Q: What does DFT (PBEsol) give for Y$_2$ScInN$_4$ in R3m (-3% isotropic strain within the (0001) plane) (remark: without LO-TO splitting)?
A: The highest Γ-point phonon frequency is 620 cm^-1.

Q: What does r²SCAN+D3(BJ) give for GeSiC$_2$ in P$\bar{6}$m2 (ε_[0001] = +1%, uniaxial) (remark: without LO-TO splitting)?
A: The highest Γ-point phonon frequency is 940 cm^-1.

Task: estimate the PBE+D3 result for NaAlS$_2$ in I4$_1$/amd (remark: doubtful; without LO-TO splitting).
Answer: highest Γ-point phonon frequency 477 cm^-1

Q: What does DFT (PBE) give for LaAl$_2$ in Fd$\bar{3}$m (lattice parameters set to CaAl$_2$ values) (remark: without LO-TO splitting)?
A: The highest Γ-point phonon frequency is 329 cm^-1.

Task: estimate the PBE+D3(BJ) result for HfZrS2Se2 in P-3m1 (+3% uniaxial strain along [1-100], other dimensions held) (remark: without LO-TO splitting).
Answer: highest Γ-point phonon frequency 316 cm^-1

Task: estimate the MACE-MPA-0 (machine-learned potential) result for MgHgSe$_2$ in R3m (-0.8% isotropic strain within the (0001) plane) (remark: without LO-TO splitting).
Answer: highest Γ-point phonon frequency 264 cm^-1

Q: What does PET-OMAD-S+D3(BJ) (machine-learned potential) give for ScInN$_2$ in R$\bar{3}$m (remark: without LO-TO splitting)?
A: The highest Γ-point phonon frequency is 632 cm^-1.

Q: What does EAM (force field) give for CoPt$_2$Cu in R3m (remark: without LO-TO splitting)?
A: The highest Γ-point phonon frequency is 266 cm^-1.

Q: What does PET-OMat-S (machine-learned potential) give for Co$_3$Pd$_4$Ni$_3$ in Cm (remark: without LO-TO splitting)?
A: The highest Γ-point phonon frequency is 268 cm^-1.

Q: What does DFT (PBE) give for CuAu-ordered GaAlN$_2$ (under biaxial strain of -1.5% in the (110) plane, other dimensions fixed) (remark: without LO-TO splitting)?
A: The highest Γ-point phonon frequency is 694 cm^-1.

Task: estimate the PET-OMat-S (machine-learned potential) result for Sc$_3$InGaN$_5$ in Cm (remark: without LO-TO splitting).
Answer: highest Γ-point phonon frequency 590 cm^-1

Task: estimate the DFT (r2SCAN) result for hcp Ni in P6$_3$/mmc (remark: without LO-TO splitting).
Answer: highest Γ-point phonon frequency 290 cm^-1

Q: What does PET-OMat-S (machine-learned potential) give for W2CrO9 in Cmmm (remark: without LO-TO splitting)?
A: The highest Γ-point phonon frequency is 871 cm^-1.

Q: What does PET-OMat-S (machine-learned potential) give for VFe$_2$Al in Fm$\bar{3}$m (ε_[001] = -4.5%, uniaxial) (remark: without LO-TO splitting)?
A: The highest Γ-point phonon frequency is 415 cm^-1.

Task: estimate the DFT (LDA) result for NiV$_2$ in Fm$\bar{3}$m (remark: without LO-TO splitting).
Answer: highest Γ-point phonon frequency 241 cm^-1

Task: estimate the GFN1-xTB (tight binding) result for SnSi$_5$ in P3m1 (-2.4% isotropic strain within the (0001) plane) (remark: without LO-TO splitting).
Answer: highest Γ-point phonon frequency 475 cm^-1

Task: estimate the DFT (PBE) result for Li$_2$TaSbO$_6$ in R$\bar{3}$ (remark: without LO-TO splitting).
Answer: highest Γ-point phonon frequency 815 cm^-1

Q: What does DFT (PBEsol) give for CaZn$_3$O$_4$ in P3m1 (remark: without LO-TO splitting)?
A: The highest Γ-point phonon frequency is 589 cm^-1.

Q: What does GFN1-xTB (tight binding) give for B$_5$NP$_4$ in Cm (remark: without LO-TO splitting)?
A: The highest Γ-point phonon frequency is 855 cm^-1.

Q: What does r²SCAN+rVV10 give for CdTeMoO$_6$ in P$\bar{4}$2$_1$m (remark: without LO-TO splitting)?
A: The highest Γ-point phonon frequency is 967 cm^-1.

Task: estimate the MACE-MPA-0+D3(BJ) (machine-learned potential) result for α-quartz BeF2 in P3121 (-0.75% biaxial strain in the (0001) plane) (remark: without LO-TO splitting).
Answer: highest Γ-point phonon frequency 831 cm^-1

Q: What does DFT (PBEsol) give for Ta$_2$Cl in C2/m (remark: without LO-TO splitting)?
A: The highest Γ-point phonon frequency is 254 cm^-1.

Task: estimate the EAM (force field) result for Zr2FeAu3 in R-3m (remark: without LO-TO splitting).
Answer: highest Γ-point phonon frequency 233 cm^-1

Q: What does DFT (r2SCAN) give for NbH in I4/mmm (+0.75% isotropic strain within the (001) plane) (remark: without LO-TO splitting)?
A: The highest Γ-point phonon frequency is 1751 cm^-1.